Calculations on a Pb substitutional on Li in cubic lithium hydride (Fm-3m) (sublattice concentration 1/27) with PBE (remark: doubtful) yield a net spin moment of the cell of 0.000 μB and a largest spin moment on one atom of 0.000 μB.
Calculations on the (010) surface of CdZnO2 (Pmn21) (12.2 Å film) with r2SCAN yield a work function of 5.53 eV.
With r2SCAN, we obtain for a S substitutional on Sb (site 1 of 2) in trigonal In3PSb2 (P3m1) (sublattice concentration 1/8) a lattice constant a of 4.469 Å, a lattice constant c of 10.94 Å, a mean distance from the doped site to its 4 nearest neighbours of 2.689 Å and a change in volume per atom of -1.312 %.
Calculations on a P substitutional on Si (site 6 of 7) in monoclinic Ge3Si7 (Cm) (sublattice concentration 1/21) with PET-MAD-S 1.6 (machine-learned potential) yield a substitution energy of 0.06 eV.